Computed values

Task: estimate the WC result for Ba₂CaC₃N₆ [C2/m, No. 12] (remark: doubtful: it includes the strain energy of another functional's geometry).
Answer: mixing enthalpy with respect to R3̄m CaCN₂ and R3̄m BaCN₂ 8.793 meV atom⁻¹